Simulation summary

uncovered (111) face of aluminum, surface Al atom (bonded to 9 Al, and to B of the adsorbate; level with the adsorbate-free surface's top heavy atom; one of 2 alike) beside the adsorbed product of the step BH3 → BH2* + H*, coverage 0.91 per nm²; RPBE ΔSCF on r²SCAN+rVV10 geometries (remark: its lab check passed, but had no case like this; the product may have lower forms); E_B(Al 2p3/2) (E_F = 0, calibrated to one experimental line) 72.87 eV; E_B(Al 2p3/2) − E_B(substrate Al 2p3/2) 0.23 eV